r2SCAN predicts that cubic SrSi2(100) surface (outermost layer Si, subsurface Sr) has a surface energy of 0.9 J/m2.
r2SCAN predicts that Zr2Cr3Mn(110) surface [C2/m, no. 12] (outermost layer a half layer of Cr, subsurface Zr) has a surface energy of 2.3 J/m2.
r2SCAN predicts that the (100) surface of CaGa2O4 [P21/c] (ending in O over Ca) has a surface energy of 1.0 J/m2.
r2SCAN predicts that the (121) surface of Sr3CaGe2 [Ibam] (ending in Sr over Sr and SrCa) has a surface energy of 0.5 J/m2.
r2SCAN predicts that CaMgAu(101) surface [Pnma, no. 62] (outermost layer CaAu, subsurface Ca) has a surface energy of 0.8 J/m2.
r2SCAN+rVV10 predicts that HgZnSe2(100) surface [Pna21, no. 33] (outermost layer HgZnSe2, subsurface HgZnSe2) has a surface energy of 0.4 J/m2.
r2SCAN+U gives Mn3(PO4)2(10-2) surface [P21/c, no. 14] (outermost layer O, subsurface MnO) a surface energy of 0.8 J/m2.
r2SCAN+rVV10 gives Ba2MgAs2(010) surface [Cmc21, no. 36] (outermost layer Ba, subsurface As) a surface energy of 0.8 J/m2.
r2SCAN gives the (100) surface of La3Cu2Al3 [Cmcm] (ending in La3Cu2Al3 over La3Cu2Al3) a surface energy of 1.0 J/m2.
r2SCAN gives the (110) surface of B20 CoSi [P213] (ending in Si over CoSi) a surface energy of 2.2 J/m2.
r2SCAN predicts that Cr2N(10-10) surface [P-31m, no. 162] (outermost layer a half layer of Cr2N, subsurface Cr2N and Cr2N) has a surface energy of 2.2 J/m2.
r2SCAN predicts that orthorhombic TiPd martensite(001) surface (outermost layer Ti, subsurface Pd) has a surface energy of 1.8 J/m2.